DFT results

r2SCAN run on YNi₄Si (041) surface [Cmmm], nonmagnetic calculation finished: electron work function = 3.9 eV
r2SCAN+rVV10 run on film of cubic Li(110) on cubic YPt₂(110), lattice match 3 finished: work of interfacial separation = 2.32 J m-2, shortest nearest-neighbour distance across the interface = 2.47 Å, contact potential difference Φ(Li) − Φ(YPt₂) = -1.22 eV
r2SCAN run on Ag alloyed with Cu (T = 750 K) finished: free energy of grain boundary segregation = -0.203 eV, minimum segregation energy = -0.310 eV, misfit volume ΔV = -5.38 Å^3
r2SCAN+rVV10 run on film of tetragonal AgInSe₂(101) on cubic TlCl(110) finished: work of interfacial separation = 0.377 J m-2, shortest nearest-neighbour distance across the interface = 2.49 Å, interfacial dipole shift = 0.944 eV
derived from HSE06 and from an estimate of the branch point (r2SCAN+rVV10) run on ordered ZnTe₀.₅Se₀.₅ [R3m] finished: shifted branch point energy E_BP above the conduction band edge = -0.631 eV
r2SCAN run on zinc-blende Ge₀.₅Si₀.₅, partner: Mg(0001), face: (1 1 0) finished: r2SCAN work of adhesion to Mg(0001) = 1.55 J m-2, wetting ratio with the magnesium (0001) surface calculated using the r²SCAN meta-GGA = 1.266, interfacial energy with Mg(0001) (r2SCAN) = 0.50 J m-2
r2SCAN+rVV10 run on film of cubic InSb(110) on trigonal Sm₂O₂Se(011̄1) finished: work of interfacial separation = 0.342 J m-2, shortest nearest-neighbour distance across the interface = 2.29 Å, interfacial dipole shift = 0.796 eV
r2SCAN+rVV10 run on film of tetragonal Fe₂B(101) on hexagonal Zr(101̄0) finished: work of interfacial separation = 4.28 J m-2, shortest nearest-neighbour distance across the interface = 2.40 Å, contact potential difference Φ(Fe₂B) − Φ(Zr) = 0.378 eV
r2SCAN run on Dion–Jacobson layered perovskite RbLaNb₂O₇ [P4/mmm] finished: MCIA on GaN(0001) (mismatch ≤ 2%) = 123 Å², ε_misfit on GaN(0001) (best simple lattice match) = 18.0 %
r2SCAN+rVV10 run on film of hexagonal WN(0001) on hexagonal BaAgSb(0001) (remark: this method failed a lab check: work of separation) finished: work of interfacial separation = 1.73 J m-2
r2SCAN+rVV10 run on film of cubic Ca₃SnO(100) on tetragonal SnO₂(100) finished: work of interfacial separation = 1.32 J m-2, shortest nearest-neighbour distance across the interface = 2.24 Å, interfacial dipole shift = -3.53 eV
r2SCAN+rVV10 run on film of cubic NiAl(110) on hexagonal ScB₂(101̄1) finished: work of interfacial separation = 2.92 J m-2, shortest nearest-neighbour distance across the interface = 2.10 Å, contact potential difference Φ(NiAl) − Φ(ScB₂) = 0.933 eV
r2SCAN+rVV10 with HSE06 band edges run on tetragonal BaS₃(100)/hexagonal MoSe₂(0001) finished: hole barrier from BaS₃ into MoSe₂ = -0.538 eV, electron barrier from MoSe₂ into BaS₃ = 0.512 eV
r2SCAN+rVV10 run on film of hexagonal Ti₂GaN(0001) on orthorhombic GdGaO₃(110) finished: shortest nearest-neighbour distance across the interface = 2.02 Å, interfacial dipole shift = 0.782 eV
HSE06+SOC run on interface of Al₀.₀₆₂₅Ga₀.₉₃₇₅N with Al₀.₂₅Ga₀.₇₅N on a (0001) GaN substrate (remark: this method failed a lab check: barrier for holes) finished: hole barrier from Al₀.₀₆₂₅Ga₀.₉₃₇₅N into Al₀.₂₅Ga₀.₇₅N = 0.123 eV
r2SCAN+rVV10 run on Pbcn Mo2C(010) on R-3c Al2O3(01-12) (remark: this method failed a lab check: work of separation) finished: work of interfacial separation = 2.76 J m-2